* the reaction Ti(CH3)Cl2* → Ti(CH3)Cl* + Cl* on N/Ti-terminated TiN(100): r²SCAN+rVV10//rev-vdW-DF2 (remark: the same calculation in rev-vdW-DF2 missed its lab check) intrinsic activation energy of the surface step, from the adsorbed reactant 0.92 eV